Simulation summary

r2SCAN meta-GGA predicts that a (110) slab of AlAs3In2 (Cmc21, no. 36) (slab thickness = 12.4 Å) has a CBM depth below vacuum of 3.92 eV. optB88-vdW predicts that a (111) slab of H6Li2Pt (Fm-3m, no. 225) (slab thickness = 3.8 Å) has a CBM depth below vacuum of 2.61 eV. WC gives NiPd7Pt4 (P-3m1, no. 164) (remark: doubtful: the run may have ended in a false, metastable or unconverged electronic or spin state) a density of states within about 0.4 eV of the Fermi energy of 1.735 states/eV per atom and a maximum site-projected spin moment of 0.000 μ_B. DFT (PBEsol) predicts that AlBi2Se4 (Pbam) has a formation energy per atom of -0.43 eV atom⁻¹. HSE06+D3 gives GeS2Se2Si (P21, no. 4) an enthalpy of mixing ΔH_mix from the P21/c end members SiSSe and GeSSe of -0.801 meV per atom. PET-MAD-S 1.6+D3(BJ) (machine-learned potential) predicts that the neutral F interstitial in HfS6SnTi (Cm, no. 8) (supercell size: 27 atoms, reference: pure elements) has a defect formation enthalpy ΔH_f of -1.99 eV. DFT-LDA predicts that AlGa2InPSb3 (Pm, no. 6) has a maximum zone-centre vibrational frequency of the computational cell of 371.5 1/cm. DFT (PBEsol) gives a Br-for-S substitution in AsPdS (P213, no. 198) (1/8 substitution) an energy of substitution of 0.76 eV. r2SCAN0 gives the neutral H interstitial in CrI3 (P-31m, no. 162) (simulation box of 24 atoms) a total spin magnetic moment of the cell of 19 μ_B and a maximum site-projected spin moment of 3.537 μ_B. DFT (PBEsol) predicts that a (101) slab of FeOPdTe (P4/nmm, no. 129) (slab thickness = 10.5 Å) (remark: doubtful: the cells may differ in a second way, such as a distortion that only some of them made, so their differences needn't come from the stated change) has a mean NN distance of 2.278 Å. r2SCAN+rVV10 gives the (100) surface of Co6Pd (I4/mmm) (3.8 Å film) (remark: doubtful: it includes the strain energy of another functional's geometry) a surface energy σ of 2.69 J/m2. r2SCAN meta-GGA gives Zn substituting for Cd (site 2 of 2) in Ba2Cd2As3 (C2/m) (1 in 12) an energy of substitution of 0.09 eV.